Computed values

[r²SCAN] YCu2Sn2 (P4/nmm), -2% biaxial strain in the (001) plane: strain perpendicular to the (001) plane = 2.349 %
[r²SCAN] Ba₄Mg₃Zn (#123), under biaxial strain of -1.2% in the (001) plane: strain perpendicular to the (001) plane = 1.326 %
[GGA-PBEsol] Fe6GaGe (P4/mmm), +3% biaxial strain in the (001) plane: strain perpendicular to the (001) plane = -4.657 %
[GGA-PBEsol] VFe8 (I4/mmm), -1.5% biaxial strain in the (001) plane (remark: doubtful): strain perpendicular to the (001) plane = 1.646 %
[r²SCAN] La₅PSb₄ (#139), under biaxial strain of +2.4% in the (001) plane: strain perpendicular to the (001) plane = -0.645 %
[GGA-PBEsol] Y₂FeAu (#123), under biaxial strain of -0.75% in the (001) plane: strain perpendicular to the (001) plane = 0.586 %
[GGA-PBEsol] AgCo₄ (#87), under biaxial strain of -3% in the (001) plane: strain perpendicular to the (001) plane = 3.967 %
[r²SCAN] Pb₄GeS₅ (#79), under biaxial strain of -2.4% in the (001) plane: strain perpendicular to the (001) plane = 0.981 %
[r²SCAN] BaMgCu (#129), under biaxial strain of +2% in the (001) plane (remark: doubtful): strain perpendicular to the (001) plane = -3.919 %
[r²SCAN] Pt5CuP (P4/mmm), +0.75% biaxial strain in the (001) plane: strain perpendicular to the (001) plane = -0.833 %
[r²SCAN] NbPt₃ (#139), under biaxial strain of +1.2% in the (001) plane: strain perpendicular to the (001) plane = -1.370 %
[r²SCAN] Ti4TaAl5 (P4/mmm), +0.8% biaxial strain in the (001) plane: strain perpendicular to the (001) plane = -0.708 %